Simulation summary

## KBaInP2 in P-4m2
PET-OMAD-S (machine-learned potential) results
E_form: -0.30 eV/atom

## ordered TaAs₀.₅P₀.₅ in Imm2, +4.5% [010] uniaxial strain
DFT (r2SCAN) results
volume per atom: 16.8 Å3/atom

## LiOsO₃ in R3̄c, (101̄0)-plane biaxial strain: -1.5%
PET-MAD-S 1.6 (machine-learned potential) results
volume per atom: 9.6 Å3/atom

## Sr₂ZrPbO₆ in P4/mmm
SevenNet-l3i5 (machine-learned potential) results
volume per atom: 15.2 Å3/atom

## LaTaO₄ in Pmn2₁, keeping the LuTaO₄ lattice
PBE0@PBE results
calculated E_g: 6.49 eV

## 2H-ZnS
DFT-PBE results
static relative permittivity: 9.2
measured: ZnS (zincblende, F-43m): static permittivity 8.1

## Ti₂CSn MAX phase in P6₃/mmc, (0001)-plane biaxial strain: +1.6%
WC results
D(E) averaged from about 0.2 eV below to about 0.2 eV above E_F: 0.470 states/eV per atom
energy relative to the unstrained structure: 7.584 meV atom⁻¹
⟨σ_∥⟩ (tension positive): 5.013 GPa

## Ti3VSi4 in Pmmm
DFT-PBEsol results
E_form: -0.55 eV/atom

## Cr₅Te₈ in P3̄m1, under an applied pressure of 0.5 GPa
DFT-PBE results
a-axis lattice constant: 7.859 angstrom
unit-cell edge length c: 6.103 angstrom
calculated density: 6.515 g cm⁻³
average nearest-neighbor distance ⟨d_NN⟩: 2.723 angstrom
shortest Cr–neighbor distance in the first coordination shell: 2.710 angstrom
largest Cr–ligand distance in the first coordination shell: 3.052 angstrom

## ilmenite LiNbO₃
SevenNet-0+D3(BJ) (machine-learned potential) results
minimum optical phonon frequency ω_min at the Γ point (imaginary modes negative): 154.0 1/cm

## Li₃SbO₄ in I4/mmm
SevenNet-0 (machine-learned potential) results
G_H: 69.22 GPa
E_Hill: 159.9 GPa
elastic constant C11: 226.1 GPa
elastic constant C12: 53.29 GPa
elastic constant C13: 38.32 GPa
elastic constant C33: 77.71 GPa

## rock-salt GdBi, (111)-plane biaxial strain: -0.8%
PET-OMat-S (machine-learned potential) results
energy relative to the unstrained structure: 0.731 meV atom⁻¹
⟨σ_∥⟩ (tension positive): -0.434 GPa